Calculated properties

At the r2SCAN level, monoclinic Sn₅O₆ (#15) shows a compression modulus of 30 GPa.
At the rev-vdW-DF2 level, orthorhombic Sn₂IrBa (#63) shows a density ρ of 8.91 g/cc, a formation energy ΔE_cp relative to the most competing phases of -22 meV per atom and a N(E_F) of 0.49 per eV per atom.
According to r2SCAN, ZnGaAlO4 (Imma) has a density ρ of 5.43 g/cc, a formation energy ΔE_cp relative to the most competing phases of 8 meV per atom and a cohesive energy per atom of 5.20 eV per atom.
According to r2SCAN, Ca3Pd15Bi2 (P63/mmc) has an atomic volume of 17.2 Å3/atom.
According to r²SCAN+rVV10, zinc-blende aluminum arsenide has a shear elastic modulus of 45 GPa and an elastic modulus (E) of 112 GPa. Measurements on it find a shear modulus of 44 GPa and a Young's modulus of 116 GPa.
According to r2SCAN, cubic silicon dioxide (SiO₂) (#230) has a theoretical band-gap energy of 6.43 eV. In the lab, SiO2 (quartz, P3121) shows a band gap of 9.0 eV (approximate).
According to r2SCAN, hexagonal ZrHf₂YN₄ (#194) has a magnetic moment per atom of 0.00 μB/atom.
At the r2SCAN level, monoclinic TiScCu₂SrNaS₆ (#4) shows a magnetic moment per atom of 0.00 μB/atom.
At the r2SCAN level, orthorhombic PtBiTe (#29) shows a magnetic moment per atom of 0.00 μB/atom.
At the MS2 level, CaTmAu2 (Fm-3m) shows a density ρ of 11.40 g/cc and a N(E_F) of 0.64 per eV per atom.
At the r²SCAN+rVV10 level, a monoclinic K₂SeS₄(001) slab (#5) shows an ionization energy (IE) calculated with a semilocal XC functional of 5.21 eV and an electron affinity E_ea calculated with a semilocal XC functional of 3.41 eV.
According to r2SCAN, cubic ReTa (#221) has a compression modulus of 299 GPa.
According to r2SCAN, cubic Ti₃HfC₄ (#221) has a ΔE_f of -0.95 eV per atom.
At the r2SCAN level, a monoclinic Au₇Cu₁₁Si₂(112̄) slab (#8) shows a surface energy of 1.24 J m-2.
According to r2SCAN, tetragonal Nb₄Ta₂₆CsS₄ (#139) has a shear elastic modulus of 42 GPa and an elastic modulus (E) of 112 GPa.
According to HSE06, tetragonal B₂AsP (#122) has a theoretical band-gap energy of 1.86 eV.
According to r²SCAN+U, monoclinic CuBi₃O₆ (#10) has a compression modulus of 93 GPa.
At the r2SCAN level, triclinic W₂Rb₃O₈ (#2) shows a magnetic moment per atom of 0.00 μB/atom.
At the r2SCAN level, a neutral vacant N site in hexagonal WSi₂N₄ (#187) shows a net magnetic moment of the vacancy supercell relative to the pristine supercell of 1 μ_B.
At the r2SCAN level, a tetragonal OsRuLaSi₂(001) slab (#119) shows a WF of 2.02 eV.
According to r²SCAN+rVV10, Ca9Bi2Te6 (Cmc21) has a density ρ of 4.54 g/cc, a formation energy ΔE_cp relative to the most competing phases of 45 meV per atom and a cohesive energy per atom of 3.99 eV per atom.
At the r2SCAN level, orthorhombic dicalcium silicide shows a shear elastic modulus of 24 GPa and an elastic modulus (E) of 60 GPa.
According to r2SCAN, cubic Ga₃La₃Sb₂O₁₂ (#230) has a density ρ of 6.16 g/cc and a cohesive energy per atom of 5.44 eV per atom.
According to r²SCAN+rVV10, orthorhombic SnCd₁₄Se₁₆ (#35) has a shear elastic modulus of 14 GPa and an elastic modulus (E) of 38 GPa.